Calculated properties

According to B2GP-PLYP-D3(BJ)//ωB97X-D3(BJ), the gas-phase dissociative electron attachment e⁻ + H2S → SH + H⁻ (remark: not checked against measurements) has a thermodynamic threshold energy at 0 K of 3.22 eV. At the ωB97M-V//ωB97X-D3(BJ) level, the gas-phase dissociative ionization e⁻ + Ga(hfac) → Ga⁺ + hfac + 2 e⁻ (hfac: hexafluoroacetylacetonato) (remark: not checked against measurements) shows a thermodynamic threshold energy at 0 K of 10.49 eV. At the ωB97M-V//ωB97X-D3(BJ) level, the RhF2⁺ + F + 2e⁻ channel in electron ionization of gaseous RhF3 (remark: not checked against measurements) shows a thermodynamic threshold energy at 0 K of 13.18 eV. At the PBE0-D3(BJ)//ωB97X-D3(BJ) level, ion-pair production in the gas phase (e + POCl3 → POCl2⁺ + Cl⁻ + e) (remark: not checked against measurements) shows a thermodynamic threshold energy at 0 K of 9.08 eV. At the PBE0-D3(BJ)//ωB97X-D3(BJ) level, the gas-phase ion-pair formation e⁻ + BH(OtBu) → B(OtBu)⁺ (as loosely held pieces) + H⁻ + e⁻ (remark: not checked against measurements) shows a thermodynamic threshold energy at 0 K of 9.91 eV. According to ωB97M-V//ωB97X-D3(BJ), the gas-phase dissociative electron attachment e⁻ + TaCl4(OtBu) → TaCl4⁻ + OtBu (remark: not checked against measurements; a ground state's spin is unsure) has a thermodynamic threshold energy at 0 K of 2.29 eV. At the CCSD(T)//ωB97X-D3(BJ) level, the fragmentation of gaseous VCl3(SH) into VCl3 and SH⁻ upon electron capture (remark: not checked against measurements; some of this molecule's thresholds have a large triples correction) shows a thermodynamic threshold energy at 0 K of 0.23 eV. According to ωB97M-V//ωB97X-D3(BJ), the gas-phase dissociative electron attachment e⁻ + PMe2(NEt2) → PMe2⁻ + NEt2 (remark: not checked against measurements) has a thermodynamic threshold energy at 0 K of 2.35 eV. According to r2SCAN-D4//ωB97X-D3(BJ), ion-pair production in the gas phase (e + AlCl2(PH3) → AlCl(PH3)⁺ + Cl⁻ + e) (remark: not checked against measurements) has a thermodynamic threshold energy at 0 K of 7.50 eV. According to B2GP-PLYP-D3(BJ)//ωB97X-D3(BJ), the SiH2(NH2)⁺ + H + 2e⁻ channel in electron ionization of gaseous SiH3(NH2) (remark: not checked against measurements) has a thermodynamic threshold energy at 0 K of 10.39 eV. According to ωB97M-V//ωB97X-D3(BJ), the gas-phase dissociative ionization e⁻ + SiH2(OEt) → SiH2 + OEt⁺ (rearranged) + 2 e⁻ (remark: not checked against measurements) has a thermodynamic threshold energy at 0 K of 9.82 eV. According to PBE0-D3(BJ)//ωB97X-D3(BJ), the AlCl2(NH3) + Cl⁺ + 2e⁻ channel in the electron ionization of gas-phase AlCl3(NH3) (remark: not checked against measurements) has a thermodynamic threshold energy at 0 K of 18.19 eV. At the r2SCAN-D4//ωB97X-D3(BJ) level, the gas-phase ion-pair formation e⁻ + Ti(tBu)Cl3 → Ti(tBu)Cl2⁺ + Cl⁻ + e⁻ (remark: not checked against measurements) shows a thermodynamic threshold energy at 0 K of 7.82 eV. At the r2SCAN-D4//ωB97X-D3(BJ) level, the reaction Te(NH2)(g) + e⁻ → Te(g) + NH2⁺(g) + 2e⁻ (remark: not checked against measurements) shows a thermodynamic threshold energy at 0 K of 13.26 eV. According to r2SCAN-D4//ωB97X-D3(BJ), the gas-phase ion-pair formation e⁻ + NiCl2(NHMe2) → NiCl(NHMe2)⁺ + Cl⁻ + e⁻ (remark: not checked against measurements; an electronic state is unsure) has a thermodynamic threshold energy at 0 K of 7.43 eV. At the B2GP-PLYP-D3(BJ)//ωB97X-D3(BJ) level, the gas-phase dissociative ionization e⁻ + Al(EtCp)Me2 → AlMe2 + EtCp⁺ + 2 e⁻ (remark: not checked against measurements; a ground state's spin is unsure) shows a thermodynamic threshold energy at 0 K of 11.16 eV.